First-principles data

With DD-r2SCANH, we obtain for orthorhombic PON in I212121, no. 24 an excess of the least direct gap over the band gap by DD-r2SCANH of 0.53 eV. With r²SCAN, we obtain for tetragonal Ga4FeLaGe2 in P4/mmm, no. 123 a density of 6.88 g/cm³, an energy above competing phases of 89 meV/atom, a cohesive energy of 3.75 eV/atom and a states at Fermi level of 0.31 per eV per atom. Calculations on tetragonal RuNiW in P4/nmm, no. 129 with r²SCAN yield a formation energy of 0.13 eV/atom. With r²SCAN, we obtain for tetragonal InTiC in P4/nmm, no. 129 a density of 6.06 g/cm³, an energy above competing phases of 226 meV/atom, a cohesive energy of 5.33 eV/atom and a states at Fermi level of 0.33 per eV per atom.